Computed values

crystal, symmetry, system, method, remark, result
ordered NbAs0.5P0.5, Cm, "neutral As antisite on the P site (site 1 of 3), pure-element reservoirs, 36-atom supercell", PBE, -, E_form 0.71 eV
ordered MgZnSn0.5Si0.5O4, Imm2, -, MACE-MPA-0 (machine-learned potential), -, GH 57.59 GPa; Young's modulus E in the Hill approximation 153.7 GPa; highest Γ-point phonon frequency of the simulation cell 727.8 cm^-1; formation energy referenced to the Imma phases of MgZnSiO4 and MgZnSnO4 19.78 meV atom⁻¹; Poisson's ratio from the Hill-averaged bulk and shear moduli 0.335; polycrystalline P-wave velocity 6.879 km s⁻¹
Sc3In3Ga2BAl3N12, P3, -, PET-OMat-S (machine-learned potential), -, cell volume per atom 12.6 Å^3/atom
TiGe3As4O2, P1, -, PBE, -, cell volume per atom 22.9 Å^3/atom
rhombohedral Sb, R-3m, "substitutional Ga dopant, 1/32 substitution", PBE, -, unit-cell parameter a 4.338 Å; c lattice constant 11.58 Å; average distance from the dopant site to its 3 nearest neighbors 2.796 Å; volumetric strain based on volume per atom -1.525 %
NaLiMg2F6, Amm2, -, PET-MAD-S 1.6 (machine-learned potential), doubtful: the cell and its end members may not have kept one structure, formation energy referenced to the Cmcm phases of NaMgF3 and LiMgF3 5.619 meV atom⁻¹
MoN (molybdenum nitride), P6_3/mmc, "neutral vacancy on the Mo sublattice (site 1 of 2), in the molybdenum-rich limit, using a cell of 32 atoms", PBE, doubtful: it includes the strain energy of another functional's geometry, E_form 0.62 eV
B2 ScRu, Pm-3m, "(110) surface, 9.1 Å film", PBEsol, doubtful: it includes the strain energy of another functional's geometry, surface energy σ 2.20 J/m²
Sr2CaF6 (strontium calcium fluoride), P-3m1, "(11-20) face, 7.9 Å thick film", HSE06, -, ionisation energy 8.13 eV
ZrTiO4, Pmn21, -, SevenNet-l3i5 (machine-learned potential), -, cell volume per atom 19.5 Å^3/atom
PtIr3Ge2Si2, Pm, -, PW91, -, calculated VBM–CBM gap 0.00 eV
MnFe2, Cmmm, -, PBE, -, calculated VBM–CBM gap 0.00 eV
Hf2NbCN2, P3m1, -, r2SCAN, -, D(E) averaged from about 0.4 eV below to about 0.4 eV above EF 0.279 states/eV per atom
In2GaAl2P2As3, Pm, -, PBE+D2, doubtful: it includes the strain energy of another functional's geometry, E_f -0.26 eV per atom
ordered PbS0.5Se0.5, R-3m, "(10-10) face, 3.7 Å thick film", PBE, -, electron affinity (EA) 3.71 eV
Bi5SbSeTe8, -, "neutral Se antisite on the Te site (site 2 of 8) in a sheet, pure-element reservoirs, 30-atom supercell", PBEsol, -, E_form -0.13 eV